DFT results

[HSE06+SOC] AgGaSiO4 (#82), negative charge carriers (e⁻): Seebeck coefficient at 300 K (doping 1e+18 per cm³) = -379 μV/K, Seebeck coefficient at 300 K (doping 1e+19 per cm³) = -190 μV/K, Seebeck coefficient at 300 K (doping 1e+20 per cm³) = -57 μV/K